Calculations on Sc incorporated on the Si sublattice (ScSi) in α-silicon nitride (on the 6c site with 4 N neighbours at a mean 1.74 Å) with DFT (r2SCAN) yield a distance from the Sc atom to its nearest neighbour, N (charge +1) of 2.02 Å, a displacement of the Sc atom from the lattice site (charge +1) of 1.67 Å, a distance from the Sc atom to its nearest neighbour, N (charge -1) of 1.98 Å and a displacement of the Sc atom from the lattice site (charge -1) of 0.14 Å.